1. CdSiAs2(110) (I-42d)/ZnGeAs2(110) (I-42d) interface: r2SCAN+rVV10 work of separation 1.58 J/m², shortest distance across 2.38 Å, interface dipole -0.16 eV
2. Ga0.5Si0.5O1.27N0.32/4H-SiC: r2SCAN with hybrid band edges (remark: a learned potential made the glass) hole barrier 2.02 eV
3. P42/mnm MoO2(101) on C2/c Ta2O5(100): r2SCAN+rVV10 with HSE06 band edges (remark: this method failed a lab check: a barrier's change between two metals on one substrate) electron barrier 1.28 eV, hole barrier 3.41 eV
4. AlF3(01-12) (R-3c)/W(100) (Im-3m) interface: r2SCAN+rVV10 (remark: this method missed its lab check) static permittivity of the film along the normal 4.87
5. Cu3Al(100) (Pmmn)/CrO2(101) (P4_2/mnm) interface: r2SCAN+rVV10 work of separation 2.96 J/m², shortest distance across 1.82 Å, contact potential -1.07 eV
6. Pt(111) (Fm-3m)/Ir(111) (Fm-3m) interface: r2SCAN+rVV10 work of separation 4.73 J/m², shortest distance across 2.74 Å, contact potential 0.13 eV
7. MoC(10-10) (P-6m2)/RuSe2(100) (Pa-3) interface: r2SCAN+rVV10 shortest distance across 1.87 Å, interface dipole 0.96 eV
8. WS2(0001) (P6_3/mmc) on SiO2(101) (P4_12_12): r2SCAN+rVV10 with HSE06 band edges valence offset (film less substrate) 4.72 eV, conduction offset (film less substrate) -1.33 eV
9. IrF3(11-20) (R-3c)/TiO2(100) (P4_2/mnm) interface: r2SCAN+rVV10 work of separation 2.66 J/m², shortest distance across 1.98 Å, interface dipole 1.03 eV
10. Ge(111)/PtSn2 interface: r2SCAN meta-GGA interface energy 0.63 J/m²
11. MoTeS/MoTe2 heterobilayer: r2SCAN+rVV10 with HSE06 band edges electron barrier from the lower sheet into the upper -0.885 eV
12. Tl(0001) on Ga2O3(100) (β-gallia structure): r2SCAN+rVV10 spacing 2.94 Å